First-principles data

| crystal | functional | remark | result |
|---|---|---|---|
| NiAl(110)/SrF<sub>2</sub>(111) interface | r2SCAN+rVV10 with HSE06 band edges | - | E<sub>c</sub> − E<sub>F</sub> at the interface 3.08 eV |
| a-Zr<sub>0.8</sub>Ta<sub>0.2</sub>O<sub>2.1</sub>/single-layer WS<sub>2</sub> interface | DFT (r2SCAN) | a learned potential made the glass; this method failed its lab check | dielectric layer mass density 5.717 g/cm³; gate dielectric optical permittivity ε<sub>opt</sub> 4.377 |
| Pb<sub>0.5</sub>Sr<sub>0.5</sub>SnO<sub>3</sub>/BaTi<sub>0.25</sub>Hf<sub>0.75</sub>O<sub>3</sub> heterojunction on a (001) La<sub>0.5</sub>Bi<sub>0.5</sub>ScO<sub>3</sub> substrate | a dielectric-dependent hybrid+SOC | - | ΔE<sub>v</sub> (Pb0.5Sr0.5SnO3 relative to BaTi0.25Hf0.75O3) 0.635 eV; calculated E<sub>g</sub>(Pb0.5Sr0.5SnO3) 3.323 eV; calculated E<sub>g</sub>(BaTi0.25Hf0.75O3) 4.531 eV |
| Pm-3m PaIr3(110) on Pm-3m NiAl(110) | r2SCAN+rVV10 | - | work of separation 4.59 J/m^2; d<sub>min</sub> (film–substrate) 2.55 angstrom; work function of PaIr<sub>3</sub> minus that of NiAl -0.36 eV |
| trigonal Se(10-10) on top of hexagonal Al<sub>5</sub>C<sub>3</sub>N(0001) | r2SCAN+rVV10 with HSE06 band edges | - | ΔE<sub>v</sub> (Se relative to Al<sub>5</sub>C<sub>3</sub>N) -0.33 eV; ΔE<sub>c</sub> (Se relative to Al<sub>5</sub>C<sub>3</sub>N) -1.05 eV |
| a-Ti<sub>0.7</sub>Y<sub>0.3</sub>O<sub>1.85</sub>/GaN interface | r2SCAN with hybrid band edges | a learned potential made the glass; this method failed a lab check: barrier for electrons | conduction-edge offset (Ti<sub>0.7</sub>Y<sub>0.3</sub>O<sub>1.85</sub> relative to GaN) 0.852 eV |
| cubic GdSb(100)/rhombohedral NaRhO<sub>2</sub>(10-14) | r2SCAN+rVV10 | this method failed a lab check: work of separation | work of separation 1.34 J/m^2 |
| ZnTe(110)/Y<sub>3</sub>Si<sub>5</sub> interface | r2SCAN with HSE06 band edges | this method failed a lab check: a barrier's change between two contacts on one III–V crystal; this method failed a lab check: a barrier's change between two nitrides or other such compounds on Si or Ge | E<sub>c</sub> − E<sub>F</sub> at the interface 0.95 eV; E<sub>F</sub> − E<sub>v</sub> at the interface 1.01 eV |